CeNiSnH (cerium nickel tin hydride) in Pnma by r2SCAN → heat of formation -0.62 eV per atom
intermetallic ErBe13 in Fm-3c by r2SCAN → heat of formation -0.20 eV per atom
Mn3RhTe8 (manganese rhodium telluride) in R-3m by r2SCAN+rVV10 → heat of formation -0.39 eV per atom
intermetallic HfTaMoRh in F-43m by r2SCAN → heat of formation -0.49 eV per atom